Compound	Space group	Case	Method	Remark	Result
WMoNiP3	C2/m, No. 12	(100) surface	the study of a molecule's splitting in DFT (r2SCAN, on a path from the gas that only a learned potential relaxed)	on the Ni4P side of (100)	r2SCAN E_act for surface dissociation of H2S (gas-phase initial state) 0.00 eV
wurtzite-stannite Cu2MgSiSe4	-	-	r2SCAN+rVV10	-	degree of flatness of the equilibrium particle shape 1.429; Wulff area fraction of the main facet family 36 %; mean surface energy of the equilibrium morphology 0.47 J m-2
Mg6Se5S	C2/m, No. 12	-	r2SCAN+rVV10	-	V/N 19.8 Å^3/atom
TiGeO4	Cmcm	-	r2SCAN	the crystal is unstable	reaction energy for O2 evolution 4.63 eV per molecule
Hg16Cd15AuO16Se16	P1	-	r2SCAN	the magnetic order is undecided	magnetization M 0.02 μB per atom
In15BSb16	Cm, No. 8	(021) surface	r2SCAN+rVV10	-	E_surf 0.50 J m-2
Zr4ZnGa10Al	P4mm, No. 99	-	PBEsol	-	formation enthalpy -0.53 eV atom⁻¹
Pt5B2	C2/c	(310) surface	r2SCAN+rVV10	-	E_surf 1.93 J m-2
scandium sesquisulfide (Sc2S3)	Fddd, No. 70	P substituting for S (P_S)	the study of a defect (r2SCAN, against HSE06's band edges)	-	mid-gap defect formation energy in the most favourable chemical-potential limit 1.50 eV
BaZn11	I41/amd, No. 141	(411) surface	r2SCAN	-	E_surf 1.07 J m-2
MnNb31N32	Pm-3m, No. 221	-	r2SCAN	-	formation enthalpy -1.08 eV atom⁻¹
RhSe2Cl7	P21/c, No. 14	(12-1) surface	r2SCAN+rVV10	-	E_surf 0.15 J m-2
HoTaN2	P63/mmc, No. 194	neutral N vacancy defect (Vac_N)	r2SCAN	4f moments left out	vacancy-induced change in total magnetic moment 0.81 μB
LaAsO3	P21/c, No. 14	-	r2SCAN+rVV10	-	V/N 15.2 Å^3/atom
Cu4ZnGe2S7	Cc, No. 9	(11-1) surface	r2SCAN	-	E_surf 0.39 J m-2
Pr2NdSi2	P4/mbm	(221) surface	r2SCAN	-	E_surf 1.12 J m-2